Crystal & Space group & Case & Functional & Remark & Result \\
\hline
La3Np2O10 & P-1 & 237Np Mössbauer spectrum & r2SCAN meta-GGA & - & mean isomer shift δ with respect to NpAl2 -40 mm/s \\
Li3Pa3VSe8 & R-3m & - & r2SCAN meta-GGA & - & DOS at the Fermi level (SOC included) 0.68 per eV per atom \\
Hf3Te4 & P63/m & - & r2SCAN+rVV10 & metallic, and in good metals electrons carry most of the heat & ratio of bulk modulus to shear modulus 1.68; longitudinal elastic wave velocity (v_l) 3.41 km/s; speed of sound (transverse waves) 1.96 km/s; average sound speed v_avg 2.18 km/s; Debye temperature θ_D 212 K; lower limit of lattice thermal conductivity 0.43 W m⁻¹ K⁻¹ \\
Sr2Ir2Sn & C2/c & - & r2SCAN meta-GGA & - & Fermi-level DOS projected onto Sr 4d orbitals (per eV per Sr atom) 0.11; Fermi-level DOS projected onto Ir 5d orbitals (per eV per Ir atom) 0.15; Fermi-level DOS projected onto Sn 5s orbitals (per eV per Sn atom) 0.013; Fermi-level DOS projected onto Sn 5p orbitals (per eV per Sn atom) 0.23 \\
Cu6Au3Ga & P2_1/m & - & r2SCAN meta-GGA & - & mean atomic volume 13.7 Å3/atom \\
TlAgPuS3 & Cmcm & - & r2SCAN meta-GGA & - & average QTAIM atomic volume of Tl 30.1 Å³; average QTAIM atomic volume of Ag 19.2 Å³; average QTAIM atomic volume of Pu 18.8 Å³; average QTAIM atomic volume of S 27.2 Å³ \\
C10H16N2O3S4 & C2/c & - & r2SCAN+rVV10 shifted to the HSE06 gap & - & photon energy at which the direct absorption coefficient reaches 1 μm⁻¹ 3.79 eV; theoretical offset of the absorption onset above the band gap 0.00 eV; photon energy at which the direct absorption coefficient reaches 10 μm⁻¹ 3.81 eV; α_dir(589 nm) 0.00 per μm; ideal solar conversion efficiency of a 0.5 micron thick PV cell without phonon-assisted absorption 0.3 % \\
Li2Cu2IrO6 & C2/m & - & r2SCAN+U & - & mean atomic volume 10.3 Å3/atom \\